Computed values

formula	symmetry	case	functional	remark	result
Sr-site-substituted SrTiO3 in the perovskite structure (3 Ba per 4 f.u.)	-	lowest arrangement found, (001) film at 0% biaxial strain, space group Pm, pseudocubic axes a ≤ b, single domain at 0 K and fixed strain	r2SCAN+rVV10 with PBEsol's Born charges and ε∞	this method missed its lab check; functionals disagree over twofold along one direction; for one orientation of the dopants; the cell is polar, so this may be a frozen ferroelectric's response; omits the quantum motion that keeps real SrTiO3 non-polar	lowest principal static k-value 40.1; principal static dielectric constant ε_2 (ε_1 ≤ ε_2 ≤ ε_3) 84.2; largest principal static dielectric constant 86.6
SnAgLi2	F-43m	relaxed using the r2SCAN functional	r2SCAN + Boltzmann transport with a constant mean free path	this method missed its lab check	single-band carrier concentration at 295 K from the absolute value of the mean R_H 2.59 ×10²² cm⁻³; μ_H/λ at 295 K (mean free path λ in nm) 1.98 cm²/(V s)